DFT results

Q: What does harmonic transition-state theory on optB88-vdW//rev-vdW-DF2 give for transfer of H from adsorbed Ir(Me-amd)(CO)2 to the surface, giving Ir(CH3NC(CH3)NCH2)(CO)2* and H*, on Ir(111) carrying 23.6 B per nm² (1.61 nm² cell, Me-amd: N,N'-dimethylacetamidinate) (remark: the same calculation in rev-vdW-DF2 missed its lab check on clean surfaces' barriers; the surface itself rearranges; the layer rearranges into a higher form than its reference, and a lower one may exist; the search may have missed a lower arrangement of the layer; the barrier may be too low, as DFT didn't follow the whole path)?
A: The decadic logarithm of the forward rate coefficient in s⁻¹ at 200 °C is 3.4, the decadic logarithm of the forward rate coefficient in s⁻¹ at 300 °C is 4.8, the decadic logarithm of the forward rate coefficient in s⁻¹ at 400 °C is 5.9, the log10 of the reverse reaction rate per site in s⁻¹ at unit coverages and 300 °C is -13.4 and the base-10 logarithm of the reactive sticking coefficient at 300 °C is 0.0.

Task: estimate the harmonic transition-state theory on RPBE//rev-vdW-DF2 result for the reaction Ru(tmm)(CO)3* → Ru(CH2C(CH)CH2)(CO)3* + H* on Ru(10-15) precovered with 2.4 tmm per nm² (1.69 nm² cell, tmm: trimethylenemethane) (remark: a ligand is bound by another atom than usual; the barrier may be far too high, as the path may not begin at the reactant's lowest pose; may be too fast, as any rise to the separated fragments isn't counted; the reactant is unbound in this method, so this means little).
Answer: decadic logarithm of the forward rate coefficient in s⁻¹ at 200 °C 7.3, decadic logarithm of the forward rate coefficient in s⁻¹ at 300 °C 8.6 and decadic logarithm of the forward rate coefficient in s⁻¹ at 400 °C 9.5

Task: estimate the harmonic transition-state theory on optB88-vdW//rev-vdW-DF2 result for the elementary step MoI4* → MoI3* + I* on CH3-covered Mo(110) with 7.1 preadsorbed CH3 per nm² (surface cell area 1.12 nm²) (remark: the same calculation in rev-vdW-DF2 missed its lab check on clean surfaces' barriers; the layer rearranges into a higher form than its reference, and a lower one may exist; an adsorbed state may be short-lived; may be too fast, as any rise to the separated fragments isn't counted).
Answer: decadic logarithm of the forward rate coefficient in s⁻¹ at 200 °C 6.6, decadic logarithm of the forward rate coefficient in s⁻¹ at 300 °C 7.7 and decadic logarithm of the forward rate coefficient in s⁻¹ at 400 °C 8.4

Task: estimate the harmonic transition-state theory on rev-vdW-DF2 result for the elementary step RhCl(PF3)2* + * → Rh(PF3)2* + Cl* on Rh(100) (remark: this method missed its lab check on barriers; a bond is so stretched that an adsorbate may be little more than its pieces; it probably has a faster way to split).
Answer: decadic logarithm of the forward rate coefficient in s⁻¹ at 200 °C 9.9, decadic logarithm of the forward rate coefficient in s⁻¹ at 300 °C 10.3 and decadic logarithm of the forward rate coefficient in s⁻¹ at 400 °C 10.5